Computed values

Crystal  Symmetry  Functional  Incompressibility [GPa]
orthorhombic LaZn3As3  Pnma  r2SCAN+D4  73
orthorhombic Ga2SbTe3  Immm  r2SCAN+rVV10  49
orthorhombic CoPdSi  Pnma  DFT (r2SCAN)  201
AgSc7Hf16N16  Fmmm  DFT (r2SCAN)  171
monoclinic Ti2SnO6  C2/m  r2SCAN+U  207
tetragonal SrCu2O2  I41/amd  r2SCAN+U  84
triclinic Ru11TcO48  P1  r2SCAN+rVV10  17
ErFeO3  Pnma  DFT (r2SCAN)  199
cubic Gd3Cu3Sb4  I-43d  DFT (r2SCAN)  80
hexagonal Li3Pd3Be2  P-62m  DFT (r2SCAN)  89
ZrFeCo  Imma  DFT (r2SCAN)  146
hexagonal V3S4  P63/m  DFT (PBEsol)  100